amorphous silicon boron oxynitride (Si₀.₇₉B₀.₂₁O₀.₅₁₇N₀.₉₁₉); r2SCAN+rVV10 (remark: a learned potential made the glass); density 2.723 g/cm3; modulus of elasticity 172 GPa; average number of nearest neighbors per cation 3.78; mean nearest-neighbour bond distance 1.665 Å; energy of formation from the elements -1.59 eV per atom
amorphous As₀.₃₇Te₀.₃₁Ge₀.₁₇Sb₀.₁₅; r2SCAN+rVV10 (remark: a learned potential made the glass); density 5.362 g/cm3; modulus of elasticity 25.8 GPa; mean coordination 2.90; mean nearest-neighbour bond distance 2.629 Å; energy of formation from the elements 0.0775 eV per atom
amorphous hafnium aluminum zirconium oxynitride (Hf₀.₈Al₀.₁₁Zr₀.₀₉O₁.₄₃₉N₀.₃₃₇); r2SCAN+rVV10 (remark: a learned potential made the glass); density 8.761 g/cm3; modulus of elasticity 159 GPa; average number of nearest neighbors per cation 6.07; mean nearest-neighbour bond distance 2.096 Å; energy of formation from the elements -3.25 eV per atom
amorphous Se₀.₄₀₉Te₀.₃₂₁Sb₀.₂₁As₀.₀₆; a learned potential; density 5.308 g/cm3; total atom concentration 30.93 atoms/nm³; mean coordination number ⟨r⟩ 2.561
amorphous Sb36Ge22S42; r2SCAN+rVV10 (remark: a learned potential made the glass); density 4.405 g/cm3; modulus of elasticity 27.8 GPa; mean coordination 2.85; mean nearest-neighbour bond distance 2.523 Å; energy of formation from the elements -0.104 eV per atom
amorphous Si37Ge29Te34; DFT (r2SCAN) (remark: a learned potential made the glass); static dielectric constant 19.2
amorphous Zr₀.₇₈P₀.₂₂; DFT (r2SCAN) (remark: a learned potential made the glass); density 6.250 g/cm3; mean coordination 12.0; mean nearest-neighbour bond distance 3.097 Å; energy of formation from the elements -0.627 eV per atom
amorphous Si₀.₆₄Zr₀.₂₅Al₀.₁₁O₁.₉₄; DFT (r2SCAN) (remark: a learned potential made the glass); static dielectric constant 6.66
amorphous Ta₀.₅₂Hf₀.₄₈O₂.₂₆; r2SCAN with HSE06's shift (remark: a learned potential made the glass); calculated optical band gap (Tauc) 4.80 eV; refractive index at 633 nm 2.107
amorphous Ge₀.₃As₀.₂₉Te₀.₂₉Se₀.₁₂; r2SCAN with HSE06's shift (remark: a learned potential made the glass); refractive index at 1550 nm 4.024
amorphous Se₀.₃₂Ge₀.₃₁As₀.₁₉Te₀.₁₈; DFT (r2SCAN) (remark: a learned potential made the glass); static dielectric constant 16.3
amorphous Co₀.₃₈Fe₀.₃₁B₀.₁₇Hf₀.₁₄; DFT (r2SCAN) (remark: a learned potential made the glass); density 9.487 g/cm3; mean coordination 12.1; mean nearest-neighbour bond distance 2.541 Å; energy of formation from the elements -0.0658 eV per atom